{"formula": "Zr3ON", "sg": "C2/m", "xc": "r2SCAN meta-GGA", "K0 [GPa]": 186}
{"formula": "CdDyCsSe3", "sg": "Cmcm", "xc": "r2SCAN+rVV10", "remark": "4f levels left out", "calculated energy band gap [eV]": 2.6, "experimental value": "band gap 2.57 eV (single crystal, (010) face)"}
{"formula": "TlMoHf2(110) slab", "sg": "Fm-3m", "xc": "RPBE", "RPBE-calculated nitrogen adsorption energy ΔE_N* [eV]": -2.15}
{"formula": "Sc5Sb3", "sg": "P63/mcm", "xc": "r2SCAN meta-GGA", "average volume per atom [Å³ per atom]": 23}
{"formula": "Ta11LiSi24", "sg": "C2", "xc": "DFT (PBEsol)", "average volume per atom [Å³ per atom]": 14}
{"formula": "pyrochlore neodymium zirconium oxide", "xc": "r2SCAN meta-GGA", "remark": "4f levels left out", "calculated smallest direct gap [eV]": 4.12}
{"formula": "CoCrTeO6", "sg": "P21212", "xc": "r2SCAN+U+rVV10", "rigidity modulus [GPa]": 37, "Young modulus [GPa]": 94}
{"formula": "Rh3Te2", "sg": "Cmcm", "case": "(130) surface", "xc": "r2SCAN+rVV10", "electron work function [eV]": 4.6}